When Ga in place of one Si atom 4.4 Å below the Si-terminated tetragonal MoSi2(112) surface is calculated with r²SCAN+rVV10 on rescaled rev-vdW-DF2 geometries (remark: the same calculation in rev-vdW-DF2 missed its lab check on pure metals), the substitution energy E<sub>sub</sub> with GaH<sub>3</sub> gas minus 3/2 H<sub>2</sub> as the Ga reservoir and solid Si as the Si reservoir is -0.99 eV.

We ran rev-vdW-DF2 on N in place of one Mo atom 2.3 Å below the stepped Mo(321) surface (N relaxes off the site) (remark: this method missed its lab check on pure metals; a host atom moved far off its site) and found that its substitution energy E<sub>sub</sub> with NH<sub>3</sub> gas minus 3/2 H<sub>2</sub> as the N reservoir and solid Mo as the Mo reservoir is 1.03 eV and its energy of segregation from the corresponding site 4.0 Å deep to this site (negative if favorable) is -1.18 eV.